Compound & Symmetry & Case & Theory & Remark & Isotropic hyperfine coupling constant of ¹⁷⁷Hf [MHz] & ¹⁷⁷Hf dipolar HFC A$_{dip}$ (A∥ = A$_{iso}$ + 2A_dip) [MHz] \\
\hline
monoclinic HfO$_{2}$ & P2$_{1}$/c & tantalum–indium defect pair (Ta$_{\mathrm{Hf}}$–In$_{\mathrm{Hf}}$), charge -1, spin 1/2, about C1 symmetry, nucleus: Hf with 7 O at 2.04 to 2.24 Å, 3.41 Å from the atom with the most spin & PBEsol on HSE06 geometries & hardly checked against measurements for such a metal; the isotropic part lacks core polarization & 26.4 & -0.58 \\
HfZrO$_{4}$ & Pc & lanthanum–fluorine defect pair (La$_{\mathrm{Zr}}$–F$_{\mathrm{O}}$), polar orthorhombic phase, Hf and Zr in alternate (001) planes, charge -1, spin 1/2, on the O site with 1 Hf and 2 Zr at a mean 2.11 Å, about C1 symmetry, nucleus: Hf with 7 O at 2.06 to 2.23 Å, 3.38 Å from the atom with the most spin & DD-PBE0 on HSE06 geometries & hardly checked against measurements for such a metal; this charge is never the stable one; the isotropic part lacks core polarization & 25.5 & -0.86 \\